Within MACE-MPA-0 (machine-learned potential), Fe6Co2PdNi [#99] is found to have an energy of formation of -0.01 eV per atom. SrBeSi [Pnma] was studied in DFT-LDA (remark: doubtful: it includes the strain energy of another functional's geometry), where its energy of formation equals -0.26 eV per atom.